Computed values

compound  space group  method  density [g/cm³]  energy above competing phases [meV/atom]  cohesive energy [eV/atom]  states at Fermi level [per eV per atom]
Ni4Ca3Ge4  I-43m, no. 217  r²SCAN  5.53  -1  4.24  0.69